DFT results

amorphous indium gallium zinc oxide with an atomic ratio of In:Ga:Zn = 10:1:1, O atom (neighbours Ga at 1.88 Å (which has 5 O), In at 2.18 Å (5 O), In at 2.31 Å (7 O); 2.91 Å from the defect) at an O vacancy holding two H (charge 0; as two H on metals; the missing O was bonded to 3 In and 1 Zn; nearest metals In at 2.1 Å, In at 2.2 Å, Zn at 2.3 Å, In at 3.1 Å and In at 3.2 Å) by r2SCAN ΔSCF (remark: not checked against measurements; a learned potential made the glass) -> core-level O 1s binding-energy shift (relative to its element's mean in the defect-free film) -0.70 eV
Mo substituting for Si at the (112)[1-10] symmetric tilt grain boundary in C11b MoSi2, 1.22 solute atoms per nm² by PBEsol (remark: not checked against measurements) -> segregation energy from the same sort of site in bulk MoSi2 (negative if bound) (most stable site) -2.71 eV
a-SiO₂ (normal density, bond-switching model), reaction Si-O + NH3 → Si-NH2 + H-O of one molecule with one Si-O bond, breaking one 1.63 Å bond, chosen for its low saddle-point energy, between an attacked Si with 4 O ligands and a leaving O linking 2 Si at an angle of 133° by PBE0-D3(BJ) on r2SCAN+rVV10 geometries (remark: barely checked against measurements; the glass is a bond-switching model; other bonds change too; probably about 0.2 eV too low, to judge by coupled cluster on molecules; includes the molecule's move from another atom, where it may react more easily) -> activation barrier (from the molecule's lowest state beside the bond) 1.12 eV
He–La pair (neutral atoms, isolated), zero of energy at infinitely separated atoms, lowest electronic state obtained by scalar-relativistic CCSD(T) (remark: not checked against measurements) -> interaction energy (0.1 Å apart) 7567.6 eV, interaction energy (0.125 Å apart) 5247.3 eV, interaction energy (0.15 Å apart) 3847.7 eV, interaction energy (0.2 Å apart) 2284.5 eV, interaction energy (0.25 Å apart) 1450.2 eV, interaction energy (0.3 Å apart) 965.0 eV
reaction Ru(EtCp)(dmpd)* + H* → Ru(dmpd)* + EtCpH* on Ru(0001) precovered with 5.0 H per nm², 1.59 nm² cell, EtCpH: 1-ethylcyclopentadiene, dmpd: 2,4-dimethylpentadienyl by r2SCAN+rVV10//rev-vdW-DF2 (remark: the same calculation in rev-vdW-DF2 missed its lab check on clean surfaces' barriers; the search may have missed a lower arrangement of the layer; the path may rise further; only an estimate, as no saddle converged) -> activation barrier from the separately adsorbed reactants 1.21 eV
monoclinic ZrO2 [P21/c], C on O's site next to a vacancy of O, charge +1, spin 1/2, on the O site with 4 Zr at a mean 2.21 Å and the O site with 3 Zr at a mean 2.09 Å, about C1 symmetry, nucleus: O with 4 Zr at 2.16 to 2.27 Å, 2.62 Å from the atom with the most spin by PBEsol on HSE06 geometries (remark: this charge is never the stable one; the sign means little, as η is near 1) -> quadrupole coupling eQVzz/h of ¹⁷O 0.93 MHz
oxygen vacancy in amorphous mixed In–Zn oxide, metal ratio In:Zn = 2:1, sample #5, 168 atoms by DD-PBE0 + transition-state theory with r2SCAN prefactors (remark: a learned potential made the glass; not checked against measurements; corrected for the glass's own relaxation) -> log10 of the defect's diffusivity in cm²/s (charge +2, at 100 °C) -14.7, log10 of the defect's diffusivity in cm²/s (charge +2, at 200 °C) -11.7, log10 of the defect's diffusivity in cm²/s (charge +2, at 300 °C) -9.7, log10 of the defect's diffusivity in cm²/s (charge +2, at 400 °C) -8.3
zinc blende AlN doped with Zr on 18.8% of cation sites, charge-compensated by cation vacancies on 6.25% of cation sites, cell and ions relaxed to zero stress, single Al₃₆Zr₉N₄₈ SQS cell by r2SCAN+rVV10 -> effective coordination number of Al 3.9, mean bond length of Al 1.895 Å, effective coordination number of Zr 3.9, mean bond length of Zr 2.076 Å, effective coordination number of N 3.6, mean bond length of N 1.917 Å
alpha-alumina, nitrogen–carbon complex (NO–CAl), charge -1, spin 1/2, about C1 symmetry, nucleus: C with 1 N at 1.38 Å and 2 O at 1.44 Å, part of the defect and with the most spin by r2SCAN on HSE06 geometries (remark: this charge is never the stable one; in a test radical the isotropic part was over 25% off the all-electron value) -> isotropic ¹³C hyperfine coupling a 357 MHz, axial ¹³C hyperfine coupling b (A∥ = a + 2b) 79.9 MHz
bulk tetragonal (P4mm) KNbO3, stress-free by HSE06 on r2SCAN+rVV10 geometries (remark: not checked against measurements) -> calculated band gap 2.91 eV
melt-quenched amorphous InGaZnO₄ (quench rate 3 K/ps), O atom (neighbours Ga at 1.81 Å (which has 3 O), In at 2.15 Å (6 O), In at 2.23 Å (5 O); 2.15 Å from the defect) at an O vacancy (charge +1; the missing O was bonded to 2 In, 1 Ga and 1 Zn; nearest metals Ga at 1.5 Å, Zn at 2.0 Å, In at 2.1 Å, In at 2.6 Å and Zn at 3.3 Å) by r²SCAN (remark: a learned potential made the glass; this form is never the stable one in HSE06) -> net s spin on the atom (in its PAW sphere) 0.007 electrons, net p spin on the atom (in its PAW sphere) 0.110 electrons
gaseous CrO2, name: chromium dioxide by binary-encounter-Bethe (BEB) theory on Hartree-Fock orbitals with an ωB97M-V threshold (remark: not checked against measurements; its ionization threshold is unsure; Hartree-Fock's electronic state may differ from DFT's) -> peak total electron-impact ionization cross section 5.40 Å², electron energy at the peak of the ionization cross section 107 eV